Computed values

- Ti$_{7}$MnGe$_{4}$ (C2/m): PET-OMAD-S (machine-learned potential) softest optical mode frequency at q = 0 (negative if unstable) -27.27 cm^-1
- GaBAs$_{2}$ (P$\bar{4}$m2), at 12 GPa: GGA-PBEsol softest optical mode frequency at q = 0 (negative if unstable) 88.37 cm^-1, κ$_{l}$,avg (300 K) 61.83 W m⁻¹ K⁻¹, κ$_{lat}$ ⊥ c at 300 K 67.24 W m⁻¹ K⁻¹, lattice thermal conductivity κ$_{L}$ along c at 300 K 51.01 W m⁻¹ K⁻¹, directionally averaged lattice thermal conductivity at 300 K without isotope scattering 64.33 W m⁻¹ K⁻¹
- Be$_{4}$ZnS$_{5}$ (R3m): GGA-PBEsol softest optical mode frequency at q = 0 (negative if unstable) 71.59 cm^-1, mean electronic dielectric constant ε$_{∞}$ 5.524, polarization-averaged long-wavelength refractive index 2.350, n$_{e}$ − n$_{o}$ 0.021
- Pd$_{2}$AuAgSn (P3m1): GGA-PBEsol softest optical mode frequency at q = 0 (negative if unstable) 76.68 cm^-1